Computed values

With r2SCAN+rVV10 on rescaled PBEsol geometries, we obtain for the solute Si on the (111) surface of Cu (space group Fm$\bar{3}$m) (close-packed B step (triangular riser) of the non-reconstructed (332) vicinal face, 11.7 Å terrace width, Si line density 1 per 7.6 Å of step) (remark: not checked against measurements; sensitive to the k-mesh) a step binding energy (most stable step site vs. most stable terrace site, positive if the step is favored) of 0.06 eV, a change in step energy per unit length on moving Si from the terrace to the step of -8 meV/Å, a log10 of the step-to-terrace site occupancy ratio (most stable site of each, dilute Boltzmann estimate at 25 °C) of 1.0, a log10 of the step-to-terrace site occupancy ratio (most stable site of each, dilute Boltzmann estimate at 200 °C) of 0.6 and a log10 of the step-to-terrace site occupancy ratio (most stable site of each, dilute Boltzmann estimate at 400 °C) of 0.5.